First-principles data

1. MAX-phase GaTi2C, -3% biaxial strain in the (11-20) plane: r²SCAN strain along the (11-20) plane normal 1.540 %
2. rhombohedral Ni3CoMgO8 [No. 166], -1.5% biaxial strain in the (11-20) plane: r²SCAN strain along the (11-20) plane normal 0.754 %
3. trigonal Au2PbBaAs2 [No. 164], +0.8% biaxial strain in the (11-20) plane: r²SCAN strain along the (11-20) plane normal -0.638 %
4. NiCr2SnO6 [R3], -0.75% biaxial strain in the (11-20) plane: r²SCAN strain along the (11-20) plane normal 0.649 %
5. rhombohedral Sc2SbSe [No. 166], -1.2% biaxial strain in the (11-20) plane: r²SCAN strain along the (11-20) plane normal 0.880 %
6. TaNbPd6 [P-6m2], +2% biaxial strain in the (11-20) plane: r²SCAN strain along the (11-20) plane normal -1.380 %
7. rhombohedral Rh3TiCa2 [No. 166], +2.4% biaxial strain in the (11-20) plane: r²SCAN strain along the (11-20) plane normal -1.919 %
8. Mg2Hg6S5Se3 [P3m1], -2.4% biaxial strain in the (11-20) plane: r²SCAN strain along the (11-20) plane normal 2.872 %
9. hexagonal Bi2GaZr3Hf3 [No. 189], +1.5% biaxial strain in the (11-20) plane: r²SCAN strain along the (11-20) plane normal -1.136 %
10. trigonal Hg7MgS4Se4 [No. 156], -1.2% biaxial strain in the (11-20) plane: r²SCAN strain along the (11-20) plane normal 1.456 %
11. trigonal WAlInO6 [No. 163], +1.2% biaxial strain in the (11-20) plane: r²SCAN strain along the (11-20) plane normal -0.881 %
12. trigonal ZnWV [No. 156], +1% biaxial strain in the (11-20) plane: r²SCAN strain along the (11-20) plane normal -0.793 %